According to HSE, a (101)-oriented Gd2CoAl4Ge2 surface (I4/mmm) (8.0 Å film) has an E_vac − E_F of 3.93 eV.

At the r²SCAN level, the (100) surface of CoNiCu (P4/nmm) (3.7 Å film) shows an E_vac − E_F of 4.29 eV.

At the PBEsol+SOC level, a (10-10) slab of La6In2Sb (about 8 Å thick (on the ordered crystal's own axes), with Ga for the outermost In) shows an E_vac − E_F of 2.98 eV.

According to DFT-LDA, a (110)-oriented Ag7Al3 surface (Pmm2) (4.7 Å film) has an E_vac − E_F of 4.62 eV.

According to DFT-LDA, a (110)-oriented NiB surface (I41/amd) (4.1 Å film) has an E_vac − E_F of 5.54 eV.

At the HSE level, the (100) surface of Ta4Ru (I4/m) (10.8 Å film) shows an E_vac − E_F of 3.79 eV.

According to HSE, the (001) surface of FePt2Ni6 (C2/m) (21.6 Å film) has an E_vac − E_F of 4.71 eV.

At the r²SCAN level, a (10-10)-oriented NbIrCo surface (P63/mmc) (10.9 Å film) shows an E_vac − E_F of 3.66 eV.

According to GAM, a (001)-oriented TiGe surface (Cmcm) (5.5 Å film) has an E_vac − E_F of 3.79 eV.

According to GGA-PBEsol, the (110) surface of YZrZn2 (Fm-3m) (4.8 Å film) has an E_vac − E_F of 3.12 eV.

According to r²SCAN, a (100) slab of Ba2Au5Ga (about 10 Å thick (on the ordered crystal's own axes), with Zn for the outermost Au) has an E_vac − E_F of 3.52 eV.

At the HSEsol level, a (110)-oriented Ag3CuAl2 surface (P4mm) (10.7 Å film) shows an E_vac − E_F of 4.50 eV.

According to DFT-LDA, a (001)-oriented OsSbTe surface (P21/c) (9.2 Å film) has an E_vac − E_F of 4.88 eV.

At the HSE level, a (110)-oriented MgNiN surface (P4/mmm) (13.2 Å film) (remark: doubtful) shows an E_vac − E_F of 4.06 eV.

At the r²SCAN level, bromine incorporated on the selenium sublattice in a sheet of PtTa2S4Se2 (1 in 10) (remark: doubtful) shows an E_vac − E_F of 5.24 eV.

At the GGA-PBEsol level, a (010) slab of Sc3RhGaAl2Sn2 (about 12 Å thick ({10-10} on the underlying hexagonal axes), with Zr for the outermost Sc) shows an E_vac − E_F of 3.79 eV.

According to vdW-DF-cx, the (100) surface of CaScSe2 (P4/nmm) (4.0 Å film) has an E_vac − E_F of 2.25 eV.

According to GGA-PBEsol, a (11-20)-oriented La2GaTe surface (R-3m) (4.3 Å film) has an E_vac − E_F of 2.97 eV.

At the GGA-PBEsol level, the (111) surface of Hf2Rh6C (Fm-3m) (4.6 Å film) shows an E_vac − E_F of 4.97 eV.

According to GAM, a (110)-oriented CsCl-type RhGa surface (4.2 Å film) has an E_vac − E_F of 4.58 eV.

At the r²SCAN level, a (101)-oriented VCo3Ga2 surface (P4/mmm) (10.4 Å film) shows an E_vac − E_F of 4.23 eV.

According to r²SCAN, the (101) surface of Mg2Y3 (P4/mmm) (10.9 Å film) has an E_vac − E_F of 3.23 eV.

According to r²SCAN, a (010)-oriented La2NiSb surface (Pnma) (4.5 Å film) has an E_vac − E_F of 2.80 eV.

At the r²SCAN level, a (001) slab of IrGeSe (about 14 Å thick (on the ordered crystal's own axes), with Te for the outermost Se) shows an E_vac − E_F of 4.64 eV.

At the vdW-DF3-opt2 level, a (100) slab of MgZrSb (about 11 Å thick (on the ordered crystal's own axes), with Zn for the outermost Mg) shows an E_vac − E_F of 4.17 eV.

At the BEEF-vdW level, a (100)-oriented V3Mo4 surface (I4/mmm) (7.6 Å film) shows an E_vac − E_F of 4.10 eV.

According to HSE, a (110) slab of HfZrCSi (about 12 Å thick (on the ordered crystal's own axes), with Ti for the outermost Si) (remark: doubtful) has an E_vac − E_F of 3.08 eV.

According to r²SCAN, a (11-20)-oriented Ba2PtAl surface (R3m) (4.4 Å film) has an E_vac − E_F of 2.41 eV.

According to HSE12s+SOC, a (100)-oriented YNi2Al2 surface (I4/mmm) (3.9 Å film) has an E_vac − E_F of 4.06 eV.

According to mBEEF, a (10-11)-oriented Nb3N2 surface (R-3c) (8.7 Å film) has an E_vac − E_F of 3.27 eV.

According to r2SCAN+rVV10, the (010) surface of PtNiCu3 (Imm2) (5.3 Å film) has an E_vac − E_F of 4.96 eV.

According to DFT-LDA, a (110)-oriented Sc8C2O surface (C2/m) (5.6 Å film) has an E_vac − E_F of 3.08 eV.